Compound & Symmetry & Method & Shear modulus [GPa] & Young's modulus [GPa] \\
\hline
LiAl5Sb4Te2 & C2 & r²SCAN+rVV10 & 25 & 63 \\